a-Al₂O₃/β-Ga₂O₃(2̄01), O atom (bonded to 4 Al at 1.92 to 1.98 Å; 3.5 Å into the amorphous Al2O3 from the interface) in a stack by r2SCAN ΔSCF on HSE06 geometries (remark: atoms' shifts narrowly missed their lab check; one small model of the interface; the glass has partly ordered; includes this model's interface dipole) → O 1s XPS chemical shift from the mean line in the interior of the β-Ga₂O₃ layer -0.47 eV
a-InGaZnO₄ obtained at a quenching rate of 3 K ps⁻¹, O atom (of a hydroxyl; neighbours Ga at 1.88 Å (which has 4 O), Zn at 2.09 Å (4 O), Zn at 2.39 Å (4 O); H at 0.974 Å; 0.97 Å from the defect) at interstitial H (charge +1; as a hydroxyl; nearest metals Zn at 2.6 Å, Ga at 2.6 Å, Zn at 2.7 Å, In at 2.8 Å and In at 3.2 Å) by HSE06 ΔSCF on r2SCAN geometries (remark: a learned potential made the glass; includes a lasting rearrangement of the glass; without the cell's charged background, about 0.2 eV higher per unit of positive charge) → oxygen 1s core-level binding energy minus its mean value in the film without defects 1.60 eV
monoclinic HfO₂ (P2₁/c), nearest-neighbor Hᵢ–Oᵢ pair, charge +1, on the O site with 3 Hf at 2.04 to 2.14 Å, atom: O with 1 H at 0.98 Å, 3 Hf at 2.19 to 2.30 Å and 2 O at 2.51 to 2.53 Å, 1.0 Å from the defect by PBEsol ΔSCF on r2SCAN geometries (remark: such values missed their lab check) → O 1s binding energy shift with respect to the corresponding site in the pristine bulk 2.16 eV, O 1s XPS chemical shift vs. the mean of all oxygen sites in the defect-free crystal 1.93 eV
amorphous HfO2 on amorphous SiO2, O atom (bonded to 3 Hf at 2.05 to 2.29 Å; 2.8 Å from the defect's centre; 1.7 Å into the amorphous HfO2 from the interface) at Ti on Hf's site (charge -3; spin moment 1 μB; at the interface) in a stack by r2SCAN ΔSCF on HSE06 geometries (remark: atoms' shifts narrowly missed their lab check; one small model of the interface; the mean of any spin-split line; includes a wider rearrangement of the stack; atoms move off their sites) → O 1s core-level shift (CLS) referenced to the same atom in the defect-free cell -2.02 eV
uncovered (111) face of iridium, O atom (bonded to 3 Ir of the surface) of reacted O3 (split into O2 (on Ir) and O (on Ir)), coverage = 0.98/nm2 by RPBE ΔSCF on r2SCAN+rVV10 geometries (remark: not checked against measurements; other products may be lower) → O 1s core-level shift vs. O-bonded O in gaseous O₃ (adsorbate-free surface work function added to the binding energy) -5.93 eV
HfO₂/GaAs(001) stack (Ga-terminated substrate), O atom (bonded to 2 Hf at 1.90 to 1.98 Å with an angle of 146°; 2.2 Å into the amorphous HfO2 from the interface) in a stack by HSE06 ΔSCF (remark: atoms' shifts narrowly missed their lab check; one small model of the interface) → EB − ⟨EB⟩ for O 1s (average taken inside the amorphous HfO₂) -0.43 eV
amorphous InGaO_x (In/Ga = 3/1), O atom (of a hydroxyl; neighbours In at 2.23 Å (which has 6 O), In at 2.25 Å (6 O), In at 2.36 Å (6 O); H at 0.989 Å; 0.99 Å from the defect) at interstitial H (charge +1; as a hydroxyl; nearest metals In at 2.6 Å, In at 2.7 Å, In at 2.8 Å, In at 2.9 Å and In at 3.0 Å) by r2SCAN ΔSCF (remark: a learned potential made the glass; includes a lasting rearrangement of the glass; without the cell's charged background, about 0.2 eV higher per unit of positive charge) → oxygen 1s core-level binding energy minus its mean value in the film without defects 1.16 eV
sinoite (Si₂N₂O), Hᵢ, charge +1, atom: O with 2 Si at 1.61 to 1.66 Å, 3.6 Å from the defect by HSE06 ΔSCF on r2SCAN geometries (remark: such values missed their lab check) → ΔBE(O 1s) vs. defect-free bulk 1.05 eV